First-principles data

Q: What does r2SCAN+rVV10 give for Mg3K2Te4 [Pm]?
A: The hydrostatic piezoelectric charge coefficient is 1.3 pC/N, the maximum shear piezoelectric coefficient is 27.7 pC/N and the max. thickness-shear k² is 3.5 %.

Q: What does r2SCAN+rVV10 give for a (111)-oriented surface of thionyl fluoride (SOF2) [Cm] (remark: perhaps lowered by a distortion)?
A: The surface energy per unit area is 0.2 J/m².

Task: estimate the r²SCAN result for AgBa2LiB2S6 [P2_1/c] (temperature: 300).
Answer: lattice thermal conductivity along the most conductive direction at 300 K (BTE, r2SCAN) 0.38 W/m-K, Tr(κL)/3 of the isotopically pure material at 300 K (BTE, r2SCAN functional) 0.35 W/m-K, τ_4ph⁻¹/τ_tot⁻¹ for heat-carrying modes (r2SCAN-BTE, T = 300 K) 27.5 %, phonon MFP at 50% of cumulative κL at 300 K from the Boltzmann transport equation with r2SCAN 3.0 nm, BTE-calculated LTC along the a axis at 300 K using r2SCAN 0.29 W/m-K and lattice thermal conductivity along the b axis at 300 K (BTE, r2SCAN) 0.38 W/m-K

Q: What does r²SCAN give for Cu2YCaSrSi2S [R3m]?
A: The V/N is 21 Å³/atom.

Task: estimate the r²SCAN result for Mg4BeSi10O25 [P2/c].
Answer: static relative permittivity 4

Q: What does r²SCAN give for CaInSi [P3m1]?
A: The calculated density is 4.04 g cm⁻³, the E_hull (compound itself excluded from the hull) is 149 meV per atom, the E_coh is 3.42 eV per atom and the density of states at the Fermi level is 0.35 per eV per atom.

Q: What does r²SCAN give for Zn7Ba3O10 [Cmc2_1]?
A: The theoretical Eg (direct) is 2.34 eV.

Q: What does r²SCAN give for the (061) surface of NbP2 [Cmc21]?
A: The surface energy per unit area is 1.4 J/m².